DFT results

Calculations on monoclinic C₁₄H₉CuNO₅ (space group P2₁) with r2SCAN+rVV10 yield an absolute difference between majority- and minority-spin VBM energies of 0.33 eV and a conduction band edge splitting ΔEc between spin channels of 0.46 eV. With r2SCAN+rVV10, we obtain for monoclinic PdTaF₆ (space group C2/m) a K0 of 28 GPa. With r2SCAN meta-GGA, we obtain for orthorhombic HfCrCo (space group Amm2) a magnitude of the spin contribution to the hafnium magnetic moment in the presence of SOC of 0.20 Bohr magnetons and a spin contribution to the total magnetic moment with SOC of 2.09 μB per formula unit. Calculations on orthorhombic Y₂AuSe (space group Cmcm) with r2SCAN meta-GGA yield a reflectivity for light of wavelength 450 nm of 24 %, a reflectivity for light of wavelength 550 nm of 46 %, a reflectivity for light of wavelength 633 nm of 51 % and a reflectivity for light of wavelength 650 nm of 52 %. Calculations on Ba2CrPaS6 (space group P21/c) with r2SCAN meta-GGA yield an elastic tensor component C44 of 28.6 GPa, an elastic tensor component C55 of 30.8 GPa, an elastic tensor component C66 of 35.2 GPa, an elastic tensor component C15 of -1.0 GPa, an elastic tensor component C25 of -1.0 GPa and an elastic tensor component C35 of 1.8 GPa. With r2SCAN meta-GGA, we obtain for hexagonal CaTa₆Sn₆ (space group P6/mmm) a perceptual lightness L* of 75, an a* (CIELAB colour) of 2, a colour coordinate b* of 3 and a C* (CIELAB color) of 3. With r2SCAN meta-GGA, we obtain for monoclinic Hf₂Rh₂BiSb (space group Pm) a CBM effective mass of 1.10 m₀. Calculations on monoclinic Y₄GaGeTe₂ (space group P2/m) with r2SCAN+rVV10 yield a principal component of the electric field gradient at the gallium site of -7.26 ×10²¹ V/m², an asymmetry parameter η of the Ga EFG tensor of 0.87, an absolute value of the nuclear quadrupole coupling constant of gallium of 30.0 MHz, a highest Ga NQR frequency of 16.8 MHz, a principal component of the electric field gradient at the germanium site of 3.27 ×10²¹ V/m² and an asymmetry parameter η of the Ge EFG tensor of 0.26. With r2SCAN+U, we obtain for tetragonal Co₂PaUO₈ (space group I4̄m2) a conduction-band effective mass parallel to the ab plane of 8.9 m₀ and a c-axis electron effective mass of 1.7 m₀. With r2SCAN + SOC, we obtain for tetragonal Ba₂CuScO₄ (space group P4/mmm) a valence-band spin splitting Δv of 0.00 meV, a coefficient α of the SOC-induced valence-band spin splitting of 0.00 eV Å, an energy separation of the spin-split conduction bands of 0.00 meV and a spin-splitting parameter α of the conduction band of 0.00 eV Å. With r2SCAN+rVV10, we obtain for monoclinic Ba₄PNI₂ (space group P2/m) a CBM effective mass of 0.52 m₀. Calculations on monoclinic potassium iron(III) pyrophosphate (KFeP₂O₇) (space group P2₁/c) with r2SCAN+U yield a hole effective mass at 17° from the normal to the ab plane of 4.0 m₀, an effective mass of holes in the b direction of 4.8 m₀ and an effective mass of holes at 17° to the a-axis of 6.2 m₀. Calculations on C14H16Cl2GaNP2S2 (space group P-1) with r2SCAN+rVV10 yield a per-atom electron population of the occupied N(2p) states of 4.3, a N 2p-band center vs. VBM (occupied states) of -2.57 eV, a per-atom electron population of the occupied H(1s) states of 0.7, a H 1s-band center vs. VBM (occupied states) of -4.82 eV, a per-atom electron population of the occupied Ga(4s) states of 0.9 and a Ga 4s-band center vs. VBM (occupied states) of -7.54 eV. With r2SCAN meta-GGA, we obtain for tetragonal Cs₃CdH₅ (space group I4/mcm) a Cd–H nearest-neighbor distance of 1.84 Å and a Cs–H nearest-neighbor distance of 3.08 Å. With r2SCAN meta-GGA, we obtain for hexagonal Co₁₂P₇ (space group P6̄) an orbital-resolved DOS at EF for Co 3d (eV⁻¹ per Co atom) of 0.54 and an orbital-resolved DOS at EF for P 3p (eV⁻¹ per P atom) of 0.12. Calculations on CuAu-I GaAlAs₂ with r2SCAN meta-GGA yield a per-atom electron population of the occupied Ga(4s) states of 1.1, a Ga 4s-band center vs. VBM (occupied states) of -6.78 eV, a per-atom electron population of the occupied Ga(4p) states of 1.8, a per-atom electron population of the occupied Al(3p) states of 1.7, a per-atom electron population of the occupied As(4s) states of 1.4 and an As 4s-band center vs. VBM (occupied states) of -10.86 eV. Calculations on orthorhombic Ni₂PdSi (space group Cmcm) with r2SCAN meta-GGA yield an elastic tensor component C11 of 257 GPa, an elastic tensor component C12 of 175 GPa, an elastic tensor component C13 of 170 GPa, an elastic tensor component C22 of 307 GPa, an elastic tensor component C23 of 147 GPa and an elastic tensor component C33 of 265 GPa. Calculations on orthorhombic Rb₂MoO₂F₄ (space group Cmc2₁) with r2SCAN + SOC yield a valence-band spin splitting Δv of 0.00 meV and an energy separation of the spin-split conduction bands of 6 meV. With r2SCAN meta-GGA, we obtain for tetragonal NbPd₉Sn₂ (space group P4/mmm) a Nb–Pd nearest-neighbor distance of 2.75 Å, a shortest Pd–Pd bond length of 2.75 Å and a Pd–Sn nearest-neighbor distance of 2.80 Å. With r2SCAN meta-GGA, we obtain for orthorhombic Y₄Au₃Al (space group Pmm2) a modulus of rigidity of 21.8 GPa, a Young modulus of 59.9 GPa, a Poisson's ratio σ of 0.38, a density of 8.39 g/cc, a bulk modulus of 80.0 GPa and a universal anisotropy index A^U of 6.1. With r2SCAN meta-GGA, we obtain for monoclinic K₆O₃F (space group P2₁/m) a volume per atom of 21.7 Å^3/atom. Calculations on orthorhombic Sr₃P₃O₁₀Cl (space group Pnma) with r2SCAN meta-GGA yield a m*_DOS (electrons) of 0.48 m₀, a conduction band effective density of states Nc at 300 K of 8.3e+18 per cm³, a gap to the next-higher conduction band of 1.07 eV, a valence-band hole effective mass of 8.3 m₀, a mh* (DOS) of 6.5 m₀ and an effective density of states at the valence band edge at 300 K of 4.2e+20 per cm³. Calculations on monoclinic C₁₃H₁₄N₂O₄ (space group P2₁) with r2SCAN+rVV10 yield a B/G ratio of 3.22, a longitudinal sound velocity of 3.75 km s⁻¹, a transverse speed of sound of 1.76 km s⁻¹, a Debye-averaged speed of sound of 1.98 km s⁻¹, a Debye temp. of 287 K and a minimum lattice contribution to the thermal conductivity of 0.96 W m-1 K-1. With r2SCAN meta-GGA, we obtain for monoclinic KAmMo₂O₈ (space group C2/c) a magnitude of the spin contribution to the americium magnetic moment in the presence of SOC of 5.19 Bohr magnetons. With r2SCAN meta-GGA, we obtain for tetragonal LaPd₂SnAs (space group P4/nmm) an unscreened plasma frequency of 4.05 eV, an rms Fermi velocity ⟨v_F²⟩^(1/2) of 4.78 ×10⁵ m/s, an interconnect figure of merit ρλ of 17.1 ×10⁻¹⁶ Ω m², a lowest free-carrier plasma energy of 2.68 eV, a maximum plasma frequency of 4.58 eV and a ρ0λ along the best axis of 13.0 ×10⁻¹⁶ Ω m². Calculations on trigonal KBaLaBr₆ (space group P3̄1c) with r2SCAN+rVV10 yield an enthalpy of formation of -2.22 eV/atom. Calculations on cubic CaScAgSn (space group F4̄3m) with r2SCAN meta-GGA yield an imaginary dielectric function ε2 (interband only) at 3 eV of 15 and an imaginary dielectric function ε2 (interband only) at 5 eV of 6.6. With r2SCAN meta-GGA, we obtain for tetragonal MgGa₈ (space group I4/mmm) a real part of the dielectric function at 633 nm of -58 and an ε″(633 nm) of 22. With r2SCAN meta-GGA, we obtain for Eu2H3I (space group P-3m1) a volume per atom of 18.5 Å^3/atom. With r2SCAN meta-GGA, we obtain for cubic BaSrAgZn (space group F4̄3m) a volume per atom of 31.9 Å^3/atom. With r2SCAN meta-GGA, we obtain for tetragonal Ca₂Sc₂Sb₂O (space group I4/mmm) an elastic tensor component C11 of 124 GPa, an elastic tensor component C12 of 56.8 GPa, an elastic tensor component C13 of 40.7 GPa, an elastic tensor component C33 of 92.1 GPa, an elastic tensor component C44 of 37.6 GPa and an elastic tensor component C66 of 43.2 GPa. With r2SCAN meta-GGA, we obtain for monoclinic Y₃CuAl₃ (space group C2/m) a Cu–Al nearest-neighbor distance of 2.49 Å, a shortest Al–Al bond length of 2.61 Å and an Y–Al nearest-neighbor distance of 3.05 Å.